DD-r2SCAN run on alpha-quartz SiO2 in No. 154, germanium-for-silicon substitution next to the hydrogen interstitial, N↑ − N↓ equivalent to 0 μB at q = +1 and 1 μB at q = 0 (remark: it has rearranged away from the named sites; one charge is never the lowest (negative U)) finished: trap level Et − Ev (+1/0) = 6.72 eV, trap depth Ec − Et (+1/0) = 3.86 eV
DD-r2SCAN run on rhombohedral LaAlO3, cobalt-for-aluminum substitution, lowest-energy configuration for each charge state (remark: a doubtful electronic state; not checked against measurements) finished: trap level Et − Ev (+1/0) = 1.25 eV
r2SCAN run on interstitial O in amorphous In-Zn oxide (In:Zn = 1:3), at a site where it rests at charge 0 as a peroxide ion, with O bonded to Zn at 1.98 Å, Zn at 2.00 Å, and O bonded to Zn at 1.99 Å, In at 2.14 Å (remark: a learned potential made the glass; not checked against measurements, and a related check on crystals missed; one site in one model; includes a lasting rearrangement of the glass) finished: trap level Et − Ev (0/−2) = 0.57 eV
r2SCAN run on B1 MgO, aluminum-for-magnesium substitution next to a fluorine-for-oxygen substitution, lowest-energy configuration for each charge state (remark: the pair may not be bound; not checked against measurements) finished: trap level Et − Ev (+2/0) = 5.20 eV, ∂(ε(+2/0) − E_VBM)/∂P = 27 meV/GPa, d(EC − ET)/dp, +2/0 level = 34 meV/GPa
dielectric-dependent range-separated hybrid r2SCAN run on Cl_Se–V_Se complex with both defects in the same Se plane of free-standing monolayer 2H-MoSe2 (remark: such values missed their lab check) finished: trap level Et − Ev (+1/0) = 0.90 eV, trap depth Ec − Et (+1/0) = 1.54 eV, charge-state transition energy E(+1/0) on the absolute vacuum scale = -5.09 eV, trap level Et − Ev (0/−1) = 1.90 eV, trap depth Ec − Et (0/−1) = 0.53 eV, charge-state transition energy E(0/-1) on the absolute vacuum scale = -4.08 eV
r2SCAN run on alpha-Al2O3 in R-3c, Te on O's site, net spin 1 μB at charge +5 and 0 μB at charge +4, in a metastable form at charge +4 (remark: it has rearranged away from the named sites; an unsure charge correction; this method missed its lab check) finished: trap level Et − Ev (+5/+4) = 1.23 eV, trap depth Ec − Et (+5/+4) = 5.92 eV
r2SCAN with HSE06 band edges + a polaron self-interaction correction run on tetragonal HfSiO4 in No. 141, potassium-for-hafnium substitution (remark: a charge may not be stable; the host's gap may be too narrow; the carriers probably lie mostly on the host's atoms) finished: trap level Et − Ev (+1/−2) = 0.67 eV, trap depth Ec − Et (+1/−2) = 6.57 eV
HSE06 run on rhombohedral BaTiO3 in No. 160, palladium-for-barium substitution (remark: less sure for a partly filled d or f shell; the host's gap is unsure) finished: trap level Et − Ev (−1/−2) = 3.50 eV, trap depth Ec − Et (−1/−2) = 0.65 eV
HISS run on ordered Hf0.5Zr0.5O2 in No. 7, sulfur-for-oxygen substitution, at an O site coordinated by 2 Hf and 1 Zr (mean distance 2.11 Å), magnetic moment 1 μB in charge state +3 and 0 μB in charge state +2, metastable configuration in charge state +3 (remark: one charge is never the lowest (negative U); the host itself traps this carrier about as well; this method missed its lab check) finished: trap level Et − Ev (+3/+2) = 0.89 eV, trap depth Ec − Et (+3/+2) = 5.60 eV
r2SCAN run on interstitial O in amorphous Ga-Zn oxide (Ga:Zn = 1:5), at a site where it rests at charge 0 as a peroxide ion, with O bonded to Zn at 1.93 Å, Zn at 2.08 Å, and O bonded to Zn at 1.94 Å, Zn at 1.98 Å (remark: a learned potential made the glass; not checked against measurements, and a related check on crystals missed; a single hole may be bound too weakly; one site in one model; includes a lasting rearrangement of the glass; a lower form of another sort isn't counted; the holes would rather be in the valence band) finished: trap level Et − Ev (−1/−2) = -0.27 eV
HSE06 run on bixbyite In2O3, calcium-for-indium substitution, at the 24d position, 6 × O at ⟨d⟩ = 2.19 Å (remark: the host's gap may be too narrow; not checked against measurements) finished: trap level Et − Ev (+1/−1) = 0.99 eV, trap depth Ec − Et (+1/−1) = 1.61 eV
DD-r2SCAN run on A-type La2O3, chromium-for-lanthanum substitution, N↑ − N↓ equivalent to 3 μB at q = 0 and 4 μB at q = -1 finished: trap level Et − Ev (0/−1) = 3.45 eV, trap depth Ec − Et (0/−1) = 2.58 eV
r2SCAN+rVV10 with HSE06 band edges + a polaron self-interaction correction run on tetragonal ordered AlSb0.5As0.5 in No. 115, boron-for-arsenic substitution, alloy with an ordered atomic arrangement (remark: spin-orbit coupling matters here, and is left out; may be too deep; a charge may not be stable) finished: trap level Et − Ev (−1/−2) = 0.53 eV, trap depth Ec − Et (−1/−2) = 0.80 eV
DD-RSH-CAM run on InAl3As4 in P-43m, vanadium (V, which isn't a vacancy) on Al's site, an ordered alloy (remark: less sure for a partly filled d or f shell; this method missed its lab check) finished: trap level Et − Ev (0/−1) = 1.29 eV, trap depth Ec − Et (0/−1) = 0.97 eV
DD-r2SCAN run on monoclinic ZrO2 in P21/c, Sr on Zr's site next to interstitial H, in its lowest form at each charge (remark: the pair may not be bound; not checked against measurements) finished: trap level Et − Ev (−1/−3) = 4.74 eV, ∂(ε(-1/-3) − E_VBM)/∂P = 2 meV/GPa, d(EC − ET)/dp, -1/-3 level = 0 meV/GPa
dielectric-dependent range-separated hybrid r2SCAN run on Lu substitutional at the W site of freestanding single-layer 2H-WS2 (remark: such values missed their lab check) finished: trap level Et − Ev (+1/0) = 0.27 eV, trap depth Ec − Et (+1/0) = 2.66 eV, charge-state transition energy E(+1/0) on the absolute vacuum scale = -6.16 eV, trap level Et − Ev (0/−1) = 1.28 eV, trap depth Ec − Et (0/−1) = 1.65 eV, charge-state transition energy E(0/-1) on the absolute vacuum scale = -5.15 eV